DFT results

formula & case & method & remark & result \\
\hline
amorphous SiO$_2$ film surface with an areal OH density of 4.1/nm² & reaction OH* + iPrOH → OiPr* + H2O (iPrOH = isopropanol), cell footprint 1.45 nm², gas pressure set to 10 Pa & transition-state theory on ωB97M-V//r²SCAN+rVV10 & r2SCAN+rVV10 missed its lab check on sticking probabilities; one patch of a glass that a learned potential made; the slab has a lower form & base-10 logarithm of the per-site net rate in s⁻¹ at 150 °C, assuming no competing reactions -6.9; base-10 logarithm of the per-site net rate in s⁻¹ at 250 °C, assuming no competing reactions -5.9; base-10 logarithm of the per-site net rate in s⁻¹ at 350 °C, assuming no competing reactions -5.1; base-10 logarithm of the per-site net rate in s⁻¹ at 450 °C, assuming no competing reactions -4.6 \\
pristine Co(0001) & reaction Ru(EtCp)2 → C14H17Ru* + H* (by C-H scission; Ru(EtCp)2 = bis(ethylcyclopentadienyl)ruthenium) at a full inhibitor layer of 3-hexyne (bound by hexyne → C6H9* + ½ H2; 3.4 per nm²), less one molecule per cell,, cell footprint 1.47 nm², gas pressure set to 10 Pa & transition-state theory on optB88-vdW//r²SCAN+rVV10 & not checked against measurements; assumes that the H is carried off; with estimated vibrations & base-10 logarithm of the per-site net rate in s⁻¹ at 150 °C, assuming no competing reactions -0.9; base-10 logarithm of the per-site net rate in s⁻¹ at 250 °C, assuming no competing reactions -1.0; base-10 logarithm of the per-site net rate in s⁻¹ at 350 °C, assuming no competing reactions -1.0 \\